[PBE] magnesium iodate (Mg(IO3)2) (space group P21): density = 4.33 g/cm^3, energy relative to competing phases = -133 meV per atom, cohesive energy of the solid = 3.44 eV/atom
[r2SCAN] Na6CaSeS3 (space group P63mc): density = 2.16 g/cm^3, energy relative to competing phases = 110 meV per atom, cohesive energy of the solid = 3.19 eV/atom
[PBE] ZrCl (space group R-3m): density = 4.10 g/cm^3, energy relative to competing phases = -43 meV per atom, cohesive energy of the solid = 5.14 eV/atom, N(EF) = 0.26 per eV per atom
[PBE] barium hafnium sulfide (BaHfS3) (space group Pnma): density = 5.55 g/cm^3, energy relative to competing phases = -16 meV per atom, cohesive energy of the solid = 5.35 eV/atom
[r²SCAN+rVV10] CuBaSbSe3 (space group Cmcm): density = 6.06 g/cm^3, energy relative to competing phases = 24 meV per atom, cohesive energy of the solid = 3.85 eV/atom
[r2SCAN] LiZnN (space group F-43m): density = 4.98 g/cm^3, cohesive energy of the solid = 3.00 eV/atom; vs experimental value: density 4.61 g/cm³ (antifluorite type)
[r2SCAN] IrNaRbO4 (space group Cm): density = 4.99 g/cm^3, energy relative to competing phases = 167 meV per atom, cohesive energy of the solid = 4.03 eV/atom
[r2SCAN] TiFe3Ba4O12 (space group P3m1): density = 5.73 g/cm^3, energy relative to competing phases = 83 meV per atom, cohesive energy of the solid = 5.51 eV/atom
[r2SCAN] AgRa2O4 (space group I4/mmm): density = 8.63 g/cm^3, energy relative to competing phases = 42 meV per atom, cohesive energy of the solid = 4.11 eV/atom, N(EF) = 0.12 per eV per atom
[r2SCAN] BiLa2I (space group R-3m): density = 6.16 g/cm^3, cohesive energy of the solid = 4.08 eV/atom, N(EF) = 0.37 per eV per atom
[r2SCAN] CaFeSi (space group P4/nmm): density = 3.57 g/cm^3, energy relative to competing phases = 43 meV per atom, cohesive energy of the solid = 4.17 eV/atom, N(EF) = 0.09 per eV per atom
[r2SCAN] BiLi11O8 (space group C2/c): density = 3.81 g/cm^3, energy relative to competing phases = 22 meV per atom, cohesive energy of the solid = 3.97 eV/atom